{"compound": "Zn2MgCdSe2S2", "space_group": "P-42m", "system": "2/2 superlattice", "method": "PET-MAD-S 1.6 (machine-learned potential)", "elastic constant C44 [GPa]": 32.90, "polycrystalline Poisson's ratio ν (Hill average)": 0.325, "longitudinal sound velocity v_l (polycrystalline) [km s⁻¹]": 4.595, "isotropic aggregate V_S [km s⁻¹]": 2.341, "Debye temperature derived from elastic moduli [K]": 273.5}
{"compound": "InGaSSe", "system": "sheet", "method": "PBE+D3(BJ)", "lattice parameter a [Å]": 3.817, "average nearest-neighbour interatomic distance [Å]": 2.508, "thickness between the outermost atoms [Å]": 5.022}
{"compound": "PbMgSe2", "space_group": "P63mc", "method": "PBEsol", "volume [Å³ per atom]": 31.6}
{"compound": "GeSSe", "system": "2D sheet, 2L, parallel, top-layer S over bottom-layer Se", "method": "PBE+D3(BJ)", "remark": "doubtful", "workfunction [eV]": 5.50}
{"compound": "Cd3Zn3S2Se2Te2", "space_group": "Pc", "system": "2/2 superlattice", "method": "Stillinger-Weber (force field)", "Hill shear modulus [GPa]": 30.95, "isotropic Young's modulus in the Voigt–Reuss–Hill (VRH) scheme [GPa]": 79.87}
{"compound": "MoTiSiGe", "space_group": "P3m1", "system": "1/1 superlattice", "method": "r2SCAN", "crystal density [g/cm3]": 6.561, "average nearest-neighbour interatomic distance [Å]": 2.569, "lattice parameter a [Å]": 3.030, "cell length c [Å]": 7.782, "average distance d_avg from Ge to the 12 nearest atoms [Å]": 2.849, "average distance d_avg from Si to the 12 nearest atoms [Å]": 2.799}
{"compound": "Sn2Pb2S2TeSe", "space_group": "Pm", "system": "1/1 superlattice", "method": "PBEsol", "crystal density [g/cm3]": 7.052, "average nearest-neighbour interatomic distance [Å]": 2.903, "lattice parameter a [Å]": 7.353, "b-axis lattice constant [Å]": 4.253, "cell length c [Å]": 7.370, "cell angle beta (conventional cell) [degrees]": 109.5}
{"compound": "Zr2Ti2SiGe", "space_group": "C2/m", "system": "2/2 superlattice", "method": "PET-OMAD-S (machine-learned potential)", "bulk modulus B [GPa]": 119}
{"compound": "tetragonal perovskite TiBaO3", "method": "PBE", "CBM effective mass [m0]": 0.65, "observed": "electron mass 6.5 m_e (n-type)"}
{"compound": "HfTiV2C2N2", "space_group": "P4/mmm", "system": "1 + 1 superlattice", "method": "GFN1-xTB (tight binding)", "elastic constant C44 [GPa]": 96.27, "polycrystalline Poisson's ratio ν (Hill average)": 0.282, "longitudinal sound velocity v_l (polycrystalline) [km s⁻¹]": 6.791, "isotropic aggregate V_S [km s⁻¹]": 3.739, "Debye temperature derived from elastic moduli [K]": 587.7}
{"compound": "Ti2CoRuPt2Cu2", "space_group": "Pmmm", "system": "2 + 2 superlattice", "method": "optB86b-vdW", "remark": "doubtful", "density of electronic states g(E) within roughly 0.4 eV on either side of the Fermi level [states/eV per atom]": 0.486}
{"compound": "PtO2", "system": "sheet, two layers, parallel, O over O", "method": "LDA", "binding energy per unit area between the two layers [J/m²]": 0.053}
{"compound": "MgZnSn2O6 (magnesium zinc tin oxide)", "space_group": "Pm", "system": "1/1 superlattice", "method": "SevenNet-0+D3(BJ) (machine-learned potential)", "volume [Å³ per atom]": 12.0}
{"compound": "CaBaNCl", "space_group": "R3m", "method": "PBE", "CBM effective mass [m0]": 0.71}
{"compound": "VZrSiGe", "space_group": "Pmm2", "method": "MACE-MPA-0 (machine-learned potential)", "remark": "doubtful: it relaxed to a cell whose proportions differ from the given one's by over 8%", "ΔH_f [eV/atom]": -0.35}
{"compound": "In3GaTeSeS2", "space_group": "P3m1", "system": "1 + 1 superlattice", "method": "r2SCAN+D3(BJ)", "ΔH_f [eV/atom]": -0.63}